DFT results

clean Mo(110) surface after addition of 21.5 H/nm², recoil ejection of Mo from the surface, one trajectory following a 10.13 eV push of Mo directly away from the surface along its normal, 10 Mo-Mo and 4 Mo-H bonds holding it, 1.17 Å beneath the uppermost atom, 0.84 nm² cell at 0 K
functional: r²SCAN molecular dynamics
attractive force drawing Mo back to the surface after 112.48 fs: 2.00 eV/Å
attractive force drawing Mo back to the surface after 149.63 fs: 0.77 eV/Å
attractive force drawing Mo back to the surface after 202.14 fs: 0.26 eV/Å